Simulation summary

[r²SCAN] baddeleyite-type HfO₂, complex formed by silicon substituting for hafnium and a hydrogen interstitial (Si_Hf–Hᵢ), in the q = -1 charge state (remark: such values missed their lab check): ΔEB(O 1s) w.r.t. perfect bulk (initial-state approx., 1 atom, 3.7 Å from defect center) = -0.35 eV, ΔEB(O 1s) w.r.t. perfect bulk (initial-state approx., 1 atom, 3.8 Å from defect center) = -0.05 eV, ΔEB(O 1s) w.r.t. perfect bulk (initial-state approx., 1 atom, 4.3 Å from defect center) = -0.49 eV